Calculated properties

| crystal | symmetry | case | method | theoretical band gap [eV] |
|---|---|---|---|---|
| Cs2 P2 Pt1 | #63 | - | r2SCAN meta-GGA | 1.09 |
| Cl6 In1 Se1 Tl1 | #82 | under uniaxial strain of -1.6% in the [001] direction | DD-RSH-CAM | 3.47 |
| GaAl6BN8 | P-4m2 | +1% biaxial strain in the (001) plane | M06-HF | 9.84 |
| Sn2HfSiO6 | R3 | -3% biaxial strain in the (0001) plane | sX-LDA | 1.98 |